Calculations on BaAl5 (P6/mmm) with PBEsol (remark: without LO-TO splitting) yield a highest-frequency Γ mode without LO–TO splitting of 321 cm^-1.
With PBEsol, we obtain for Cd2Si2AsP3 (C2, no. 5) an E_f of -0.18 eV atom⁻¹.
Calculations on ordered Hf0.5Zr0.5O2 (P2/c, no. 13) with r2SCAN yield an elastic Debye temperature θD of 369.6 K.
Calculations on ordered Rb2S0.5Se0.5 (P4/mmm, no. 123) (biaxially strained by -1% in the (001) plane) with vdW-DF-cx (remark: without LO-TO splitting) yield a highest-frequency Γ mode without LO–TO splitting of 169 cm^-1.